- HfO$_2$(-111) (monoclinic, chlorinated surface, 9.2 Cl/nm²), reaction Hf* + 4 Cl* + Hacnac(g) → Hf vacancy + HfCl3(acnac)(g) + HCl(g) (acnac = 4-iminopent-2-en-2-olate) at a top Hf atom (originally bonded to 4 O and 3 Cl), 1.31 nm² cell: HSE06-D3(BJ)//r2SCAN+rVV10 (remark: r2SCAN+rVV10 missed its lab check on which materials etch; includes the strain of a crowded layer; may include a rearrangement of the surface) overall reaction energy, normalized per atom removed 1.46 eV
- α-cristobalite SiO$_2$ cut along the (101) plane and hydroxylated to 4.9 Q³ Si–OH groups per nm², etch step (*CH2)SiF3 + HF(g) + NH3(g) → *CH3 + NH3(g) + SiF4(g) (HF breaking the last Si-C back bond, with NH3 as the proton's relay), 1.63 nm² cell: rev-vdW-DF2//r2SCAN+rVV10 (remark: not checked against measurements; a proton is already shared or passed in the adsorbed state) simultaneous adsorption energy of both reactant molecules (below zero when bound) -1.62 eV
- theta-aluminum(III) oxide, F$_\text{O}$-F$_\text{O}$ complex, charge -1, spin 1/2, on the O site with 3 Al at a mean 1.83 Å and the O site with 3 Al at a mean 1.79 Å, about C1 symmetry, nucleus: O with 3 Al at 1.79 to 1.84 Å, 3.36 Å from the atom with the most spin: HSE06 hybrid DFT Fermi contact hyperfine coupling a$_{iso}$ of ¹⁷O -48.7 MHz, electron–nuclear dipolar coupling constant T for ¹⁷O (A∥ = A$_{iso}$ + 2T) -4.09 MHz, ¹⁷O NQCC 2.73 MHz, η$_Q$ 0.20, net unpaired spin inside the atomic Voronoi polyhedron 0.035 electrons, site-projected net spin of s character (PAW sphere) 0.005 electrons